DFT results

Calculations on Zn3CdBe3Te7 (R3m) with r²SCAN yield a min. optical phonon freq. at Γ (imag. as negative) of 23.59 cm⁻¹, a lattice thermal conductivity (κ_xx + κ_yy + κ_zz)/3 at room temperature of 8.632 W/m-K, a lattice thermal conductivity κ_⊥ (normal to c) at room temperature of 10.29 W/m-K, a c-axis lattice thermal conductivity at room temperature of 5.307 W/m-K and a Tr(κ_L)/3 at room temperature with zero isotopic mass variance of 9.096 W/m-K.
With MACE-MPA-0 (machine-learned potential), we obtain for C15 Cr2Nb (Fd-3m) ((001)-plane biaxial strain: +1.5%) a min. optical phonon freq. at Γ (imag. as negative) of 140.5 cm⁻¹.
With HSE, we obtain for AlHf2C MAX phase a min. optical phonon freq. at Γ (imag. as negative) of 54.64 cm⁻¹.
With rev-vdW-DF2, we obtain for In2S2Se (Immm) a min. optical phonon freq. at Γ (imag. as negative) of -52.56 cm⁻¹.
With GGA-PBEsol, we obtain for Mn4Al3Si (P4/mmm) (+0.75% biaxial strain in the (001) plane) a min. optical phonon freq. at Γ (imag. as negative) of 126.2 cm⁻¹.
With GGA-PBEsol, we obtain for SnSc2CaO6 (R3) (in the unit cell of CaY2SnO6) a min. optical phonon freq. at Γ (imag. as negative) of 130.2 cm⁻¹, a mean electronic dielectric constant ε_∞ of 4.541, an isotropically averaged refractive index n(λ → ∞) of 2.131 and an optical anisotropy Δn (n_e − n_o) of -0.093.
Calculations on WAs2 (P63/mmc) with MACE-MPA-0 (machine-learned potential) (remark: doubtful: it relaxed to a cell whose proportions differ from the given one's by over 8%) yield a min. optical phonon freq. at Γ (imag. as negative) of 23.13 cm⁻¹.
With GGA-PBEsol, we obtain for RhZr2Mg (P4mm) a min. optical phonon freq. at Γ (imag. as negative) of 128.1 cm⁻¹.
Calculations on ordered Cs0.4Li0.6At (C2/m) ((100) biaxial strain, ε_∥ = +3.6%, ε_⊥ = 0) with HSE yield a min. optical phonon freq. at Γ (imag. as negative) of -75.39 cm⁻¹.
With HSE, we obtain for IrOsSrSe6 (P312) a min. optical phonon freq. at Γ (imag. as negative) of -54.10 cm⁻¹.
With GGA-PBEsol, we obtain for ordered Cd0.5Mg0.5S (R3m) a min. optical phonon freq. at Γ (imag. as negative) of 36.43 cm⁻¹.
Calculations on RhPSe (P213) (external pressure of 10 GPa) with r²SCAN yield a min. optical phonon freq. at Γ (imag. as negative) of 152.9 cm⁻¹.
With HSE, we obtain for Nb2HfN (P4/nmm) a min. optical phonon freq. at Γ (imag. as negative) of 75.03 cm⁻¹.
Calculations on In2FeZr6 (P-62m) with SevenNet-l3i5 (machine-learned potential) yield a min. optical phonon freq. at Γ (imag. as negative) of 57.73 cm⁻¹.
Calculations on NiCu8 (I4/mmm) with GGA-PBEsol yield a min. optical phonon freq. at Γ (imag. as negative) of 155.2 cm⁻¹.
With HSE, we obtain for AgZr4Hf (P4/mmm) a min. optical phonon freq. at Γ (imag. as negative) of 66.34 cm⁻¹.
Calculations on MoY6O12 (R-3) with r²SCAN yield a min. optical phonon freq. at Γ (imag. as negative) of 111.7 cm⁻¹, a mean electronic dielectric constant ε_∞ of 4.457, an isotropically averaged refractive index n(λ → ∞) of 2.111 and an optical anisotropy Δn (n_e − n_o) of -0.057.
Calculations on ordered Hg0.4Zn0.6S (R3m) (+2% [11-20] uniaxial strain, lateral dimensions fixed) with r²SCAN yield a min. optical phonon freq. at Γ (imag. as negative) of 22.56 cm⁻¹.
With HSE06+D3(BJ), we obtain for 3R-NbS2 (R3m) ((0001)-plane biaxial strain: -1%) a min. optical phonon freq. at Γ (imag. as negative) of 241.3 cm⁻¹.
With r²SCAN, we obtain for ZnSe (R3m) (+1% biaxial strain in the (0001) plane) a min. optical phonon freq. at Γ (imag. as negative) of 44.71 cm⁻¹.
With vdW-DF2, we obtain for GaRh3 (Pm-3m) a min. optical phonon freq. at Γ (imag. as negative) of 109.9 cm⁻¹.
Calculations on Al7Lu2Mg (P-4m2) with PET-OMat-S (machine-learned potential) yield a min. optical phonon freq. at Γ (imag. as negative) of 36.67 cm⁻¹.
Calculations on ZrSi2C3 (Imm2) ([010] axis strained uniaxially by +3%) with GGA-PBEsol yield a min. optical phonon freq. at Γ (imag. as negative) of 172.1 cm⁻¹.
With GGA-PBEsol, we obtain for InMoO4F (C2/m) a min. optical phonon freq. at Γ (imag. as negative) of 23.15 cm⁻¹, a mean electronic dielectric constant ε_∞ of 3.032 and an isotropically averaged refractive index n(λ → ∞) of 1.741.
With GGA-PBEsol, we obtain for B2PAs (Pmc21) ((001)-plane biaxial strain: +1.2%) a min. optical phonon freq. at Γ (imag. as negative) of 137.4 cm⁻¹.
With GGA-PBEsol, we obtain for CMo2 (P-3m1) a min. optical phonon freq. at Γ (imag. as negative) of 198.4 cm⁻¹.
With GGA-PBEsol, we obtain for GaIr2Sc (Fm-3m) ((110)-plane biaxial strain: +1%) a min. optical phonon freq. at Γ (imag. as negative) of 148.7 cm⁻¹.
Calculations on SnZnCaBa (F-43m) with PET-OMat-S (machine-learned potential) yield a min. optical phonon freq. at Γ (imag. as negative) of 59.53 cm⁻¹.
With r²SCAN, we obtain for ordered Mg0.5Hg0.5O (R-3m) ([1-100] axis strained uniaxially by +1%) a min. optical phonon freq. at Γ (imag. as negative) of 129.4 cm⁻¹.
With HSE, we obtain for GaNaO2 (R-3m) ((0001) biaxial strain, ε_∥ = +3%, ε_⊥ = 0) a min. optical phonon freq. at Γ (imag. as negative) of 153.0 cm⁻¹.
Calculations on SnAu8 (I4/mmm) (in the unit cell of Pt8Sn) with GGA-PBEsol yield a min. optical phonon freq. at Γ (imag. as negative) of 80.30 cm⁻¹.
With LDA, we obtain for H4GeNCl3 (R3) a min. optical phonon freq. at Γ (imag. as negative) of 59.64 cm⁻¹.